Simulation summary

## O-site Cl dopant in amorphous InGaZnO (In/Ga/Zn = 10/1/1), O site originally coordinated by two Ga at 1.86 and 1.87 Å and one Zn at 1.97 Å
DFT-r2SCAN results
remark: a learned potential made the glass; not checked against measurements; one site in one model; includes a lasting rearrangement of the glass
energy of reaction of ½Cl₂ with the oxygen vacancy of charge 0 to give a filled site of charge +1 (Fermi level at the bottom of the conduction band, negative if energetically favourable): -3.07 eV
energy of reaction of ½Cl₂ with the oxygen vacancy of charge +2 to give a filled site of charge +1 (Fermi level at the bottom of the conduction band, negative if energetically favourable): -0.97 eV

## amorphous indium gallium oxide (1:2 In:Ga) with one O replaced by N, O site with d(O–Ga) = 1.78 Å and d(O–In) = 2.05, 2.12 Å in the defect-free cell
DFT-HSE06 results
remark: a learned potential made the glass; not checked against measurements, and a related check on crystals missed; one site in one model
energy of reaction of ½N₂ with the oxygen vacancy of charge 0 to give a filled site of charge -1 (Fermi level at the bottom of the conduction band, negative if energetically favourable): 0.96 eV
energy of reaction of ½N₂ with the oxygen vacancy of charge +2 to give a filled site of charge -1 (Fermi level at the bottom of the conduction band, negative if energetically favourable): -0.62 eV